| formula | symmetry | functional | remark | heat of formation [eV atom⁻¹] |
|---|---|---|---|---|
| Ta<sub>2</sub>Nb<sub>2</sub>CN | P3m1 | HSE06 | doubtful: it includes the strain energy of another functional's geometry | -0.83 |